Ra$_{2}$MgTeO$_{6}$ (Fm-3m)
functional: r²SCAN
CBM effective mass: 0.34 m_0

C$_{11}$H$_{12}$N$_{2}$OS (P-1)
functional: r²SCAN+rVV10
CBM effective mass: 11.00 m_0

RbAuUTeSe2 (Cmcm)
functional: r²SCAN+rVV10
CBM effective mass: 4.20 m_0

Ag$_{2}$HgSiSeS$_{3}$ (Cm)
functional: r²SCAN
CBM effective mass: 0.19 m_0

NaMnAs$_{2}$O$_{7}$ (C2)
functional: r²SCAN+U
CBM effective mass: 1.70 m_0

Li$_{2}$TlInS$_{4}$ (I-4)
functional: r²SCAN
CBM effective mass: 0.37 m_0

RbBaCuCl$_{4}$ (P2$_{1}$/m)
functional: r²SCAN+rVV10
CBM effective mass: 0.47 m_0

NaTlTeF6 (P-31c)
functional: r²SCAN
CBM effective mass: 2.00 m_0

SrVF$_{6}$ (P-1)
functional: r²SCAN+U
CBM effective mass: 8.40 m_0

Sr$_{2}$SnTe$_{3}$ (Immm)
functional: r²SCAN+rVV10
CBM effective mass: 0.16 m_0

Ag$_{2}$BeSiTe$_{4}$ (I-4)
functional: r²SCAN+rVV10
CBM effective mass: 0.34 m_0

CuGeSiP3 (Cm)
functional: HSE06 + spin-orbit coupling
CBM effective mass: 0.31 m_0